Simulation summary

Compound  Space group  Case  Method  Remark  Principal ³¹P hyperfine value (smallest in size) [MHz]  Principal ³¹P hyperfine value (middle in size) [MHz]  Principal ³¹P hyperfine value (largest in size) [MHz]
zincblende indium(III) phosphide  #216  Si(In)-V(In) complex, charge -1, spin 1/2, about C1 symmetry, nucleus: P with 3 In at 2.55 to 2.56 Å, with the most spin  hybrid DFT (HSE06)  the isotropic part lacks core polarization  85.7  86.2  795